DFT results

| crystal | space group | system | functional | result |
|---|---|---|---|---|
| NaCu3Ti2Ta2O12 | Pn-3 | - | r²SCAN | bulk modulus K 226 GPa |
| hexagonal Co$_{3}$YGeB(0001) | P6/mmm | - | r²SCAN | H adsorption energy (r2SCAN) -0.63 eV; S adsorption energy (r2SCAN) -2.19 eV; E$_{ads}$(H) − E$_{ads}$(S) (r2SCAN) 1.56 eV |
| monoclinic IrCo$_{3}$(001) | C2/m | slab: large | r²SCAN | O adsorption energy (r2SCAN) 0.36 eV |
| trigonal AgYAsBr | P$\bar{3}$m1 | - | r2SCAN+rVV10 | calculated min. direct gap 2.00 eV |
| Cu2NiSi | Cmce | (201) surface, no spin | r²SCAN | surface energy per unit area 1.48 J/m^2 |
| tetragonal Zn$_{18}$Cd$_{17}$BaSe$_{36}$ | I$\bar{4}$2m | - | HSEsol | V/N 25.4 Å3/atom |
| NaNbN2 | I-42d | (101) surface | the study of adsorption in HSE06 (starting from r2SCAN's structures) | hybrid-DFT (HSE06) adsorption energy for *H -2.21 eV |
| tetragonal KCsSi$_{2}$ | I4$_{1}$/acd | - | r2SCAN+rVV10 | density 2.83 g/cm^3; decomposition energy ΔE$_{d}$ (compound minus competing phases) 44 meV atom⁻¹; cohesive energy per atom 2.96 eV atom⁻¹ |